Computed values

Sn3VS3Se5 in Pm by rVV10 => volume per atom 25.0 Å³ per atom
Fr2AsOF5 in I4mm by HSE => volume per atom 22.6 Å³ per atom